aluminum substituted for gallium or indium at the interface between In0.25Ga0.75N and the GaN(0001) substrate (2.85×10¹⁴ per cm²) was studied in HSE, where its E(Ga site, bulk GaN) − E(main interface site) equals 0.07 eV, its relative energy E_rel at the gallium site in the 1st atomic plane of GaN (main interface site taken as zero) equals 0.05 eV, its energy at the Ga site in the second atomic layer of In0.25Ga0.75N relative to the main interface site equals 0.00 eV and its E(Ga site, bulk In0.25Ga0.75N) − E(main interface site) equals -0.01 eV.